First-principles data

With a model fitted to full electron-phonon transport (PBEsol, on bands fitted to HSE06's), we obtain for MgZnGeO4 in Imma (carriers: electrons) a best power factor with electrons, as a mean over directions, by a model fitted to full matrix elements of 4.1 μW/(cm K²). With a model fitted to full electron-phonon transport (PBEsol, on bands fitted to HSE06's, with spin-orbit coupling), we obtain for omeiite (OsAs2) in Pnnm (carriers: electrons) a best power factor with electrons, as a mean over directions, by a model fitted to full matrix elements of 15 μW/(cm K²). Calculations on B2AsP in Pmn2_1 with a model fitted to full electron-phonon transport (PBEsol, on bands fitted to HSE06's) yield a best power factor with electrons, as a mean over directions, by a model fitted to full matrix elements of 170 μW/(cm K²). With a model fitted to full electron-phonon transport (PBEsol, on bands fitted to HSE06's), we obtain for Ge5S6 in F-43m (carriers: both) a best power factor with electrons, as a mean over directions, by a model fitted to full matrix elements of 4.9 μW/(cm K²). With a model fitted to full electron-phonon transport (PBEsol, on bands fitted to HSE06's, with spin-orbit coupling), we obtain for Cu2Al2Te3Se in Fmm2 (carriers: electrons) a best power factor with electrons, as a mean over directions, by a model fitted to full matrix elements of 14 μW/(cm K²). Calculations on magnesium tin nitride in R-3m (carriers: electrons) with a model fitted to full electron-phonon transport (PBEsol, on bands fitted to HSE06's) yield a best power factor with electrons, as a mean over directions, by a model fitted to full matrix elements of 11 μW/(cm K²). Calculations on tungsten(IV) selenide in P-6m2 (carriers: electrons) with a model fitted to full electron-phonon transport (PBEsol, on bands fitted to HSE06's, with spin-orbit coupling) yield a best power factor with electrons, as a mean over directions, by a model fitted to full matrix elements of 80 μW/(cm K²).